Computed values

compound & symmetry & method & bulk modulus [GPa] & expt. \\
\hline
La3 Sn1 Te2 & C2/c, no. 15 & r2SCAN+rVV10 & 56 & - \\
Sc3Hf5P8 & R-3m & r2SCAN & 132 & - \\
Cu1 Sc1 Te2 & R3m, no. 160 & r2SCAN+rVV10 & 63 & - \\
C$_{10}$H$_{11}$ClN$_2$O$_2$S & P$\bar{1}$, no. 2 & r2SCAN+rVV10 & 12 & - \\
ordered Hg$_{0.5}$Zn$_{0.5}$S & I$\bar{4}$2d, no. 122 & r2SCAN & 68 & - \\
Ca2 Ir1 O6 Rh1 & C2/m, no. 12 & r2SCAN & 175 & - \\
Ba2 Mg6 Zn1 & C2/m, no. 12 & r2SCAN & 26 & - \\
Ca2 Co1 & C2/m, no. 12 & r2SCAN+rVV10 & 20 & - \\
ordered Ba$_{0.5}$Sr$_{0.5}$NiP & P$\bar{3}$m1, no. 164 & r2SCAN & 80 & - \\
Ge3 Mg1 Pd4 Sr2 & P$\bar{4}$m2, no. 115 & r2SCAN & 87 & - \\
rhombohedral cadmium titanate & - & r2SCAN & 171 & CdTiO3 (perovskite, Pnma): bulk modulus = 212 GPa (isotropic aggregate) \\
Sc6SbSe5 & C2/m & r2SCAN & 84 & - \\
Cu3 P2 S8 & P$\bar{3}$m1, no. 164 & r2SCAN+rVV10 & 21 & - \\
Er4 Ga12 Ni1 & Im$\bar{3}$m, no. 229 & r2SCAN & 89 & - \\
Al1 Co1 Ga1 O4 & P4$_1$22, no. 91 & r2SCAN+U & 204 & - \\
Au4 Ba3 Si4 & C2/m, no. 12 & r2SCAN & 66 & - \\